{"compound": "wurtz-stannite Cu₂CdSiS₄", "system": "Pd replacing Cd, 1 in 4", "method": "DFT (PBEsol)", "substitution energy [eV]": 1.44}